Calculated properties

ordered GeSe<sub>0.25</sub>S<sub>0.75</sub> (No. 2), Ga<sub>Ge</sub> defect, atomically ordered alloy, substitution at the 2i Wyckoff site, 3 neighbouring S atoms, average site–S distance 2.44 Å
functional: hybrid DFT (HSE06)
closest gallium–sulfur distance, charge state +1: 2.28 Å
off-center distance of the Ga dopant, charge state +1: 0.35 Å
closest gallium–sulfur distance, charge state 0: 2.40 Å
off-center distance of the Ga dopant, charge state 0: 0.12 Å
closest gallium–sulfur distance, charge state -1: 2.60 Å
off-center distance of the Ga dopant, charge state -1: 0.22 Å